Simulation summary

Calculations on Hf4Pt2NiPdGe4 [Cm] with HSE06 yield a theoretical band gap of 1.08 eV.

With PBEsol, we obtain for a neutral vacancy on the Ge sublattice (V_Ge) (site 3 of 3) in Sn2Ge3 [C2/m, no. 12] (30-atom supercell) a mean outward shift of the defect site's first shell of neighbours of -0.483 Å and a largest shift of a host atom of 0.559 Å.